Task: estimate the DFT (r2SCAN) result for orthorhombic PdPt4S5 (palladium platinum sulfide) (space group No. 66).
Answer: compression modulus 136 GPa

Q: What does DFT (r2SCAN) give for MgCdZnAs2 (space group I41/acd)?
A: The compression modulus is 58 GPa.